Compound; Space group; System; experiment; Method; Remark; Theoretical band gap [eV]
Fe4Ge; I4/m; (110) surface, 4.4 Å film; -; DFT (PBEsol); -; 0.00
V2Rh3; Immm, No. 71; (110) surface plane, slab thickness = 6.5 Å; -; hybrid DFT (HSE06); -; 0.00
CrAl4; -; (101) film, ~12 Å slab cut parallel to {215} of the tetragonal parent structure, with In occupying the outermost Al sites; -; PBEsol+DMFT; -; 0.00
FeCoNi2; P-3m1, No. 164; (11-20) surface plane, slab thickness = 4.9 Å; -; hybrid DFT (HSE06); -; 0.00
CdZn4S4Se; I-4m2, No. 119; (100) surface plane, slab thickness = 5.8 Å; -; HISS; -; 3.38
Nb3S4; P6_3/m, No. 176; -; band gap = 0 eV (a metal, no gap); hybrid DFT (HSE06); -; 0.00
TaAsTe; Immm, No. 71; (100) surface plane, slab thickness = 3.6 Å; -; hybrid DFT (HSE06); -; 0.00
CdHgTe2; P3m1, No. 156; (11-20) surface plane, slab thickness = 6.9 Å; -; hybrid DFT (HSE06); -; 2.10
Rb2ZrCl6 (rubidium hexachlorozirconate); I4/m, No. 87; -; -; r²SCAN50; -; 8.05
PoHgSe2; C2/m; sheet, 1 layer; -; MGGAC; -; 2.32
BaVAsO6; P312, No. 149; (11-20) surface plane, slab thickness = 10.0 Å; -; DFT (r2SCAN); doubtful: the cell isn't fully relaxed; 2.59
AgCuAl2S4; I-42m, No. 121; (100) surface plane, slab thickness = 5.3 Å; -; hybrid DFT (HSE06); -; 1.87
LuPtSn; P-62m; (10-10) surface, 19.1 Å film; -; hybrid DFT (HSE06); -; 0.00
Bi2SO6; C2/c, No. 15; -; -; hybrid DFT (HSE06); -; 4.11
SnGeSeTe; Cc, No. 9; (010) surface plane, slab thickness = 4.2 Å; -; DFT (r2SCAN); -; 0.95
CaLa4Y; P4/mmm, No. 123; -; -; mBEEF; -; 0.00
KCl2; C2/m; (010) surface, 8.6 Å film; -; HSE12; -; 3.99
Fe3Al4; C2/m; -; -; hybrid DFT (HSE06); -; 0.00
K4AgAu3C8; Fmmm, No. 69; -; -; DD-RSH-CAM; -; 4.44
LaRhGe2; Cmcm, No. 63; (001) surface plane, slab thickness = 4.3 Å; -; DFT (PBEsol); -; 0.00
Fe5Si; P-3m1, No. 164; (10-10) surface plane, slab thickness = 13.6 Å; -; hybrid DFT (HSE06); -; 0.00
Pb3STeSe; C2, No. 5; -; -; hybrid DFT (HSE06); -; 0.77
Ti3MoPt; Cmcm; -; -; hybrid DFT (HSE06); -; 0.00
Sn2Sb3O10; C2/m, No. 12; -; -; DFT (r2SCAN); -; 0.00
Li2TeI6; R-3; sheet, 1 layer; -; PBEsol+D3(BJ); -; 2.24
SrMg2O3; Immm, No. 71; (100) surface plane, slab thickness = 5.0 Å; -; DFT (r2SCAN); -; 2.05
Co3Ni2Al5; -; (101) film, approximately 11 Å thick, {510} in cubic notation, with indium replacing the outermost aluminum; -; DFT (PBEsol); -; 0.00
BaSr8Ca4; I4/m, No. 87; -; -; HSE03; -; 0.00
Pt4Cu3Al3; P3m1; (11-20) surface, 8.3 Å film; -; HSEsol; -; 0.00
VMoRu; P4/nmm, No. 129; (101) surface plane, slab thickness = 11.5 Å; -; r²SCAN+SOC; -; 0.00
NiAuSnSb; P3m1, No. 156; -; -; optB86b-vdW; -; 0.00
HfCoSi; Pnma, No. 62; (010) surface plane, slab thickness = 9.5 Å; -; hybrid DFT (HSE06); -; 0.00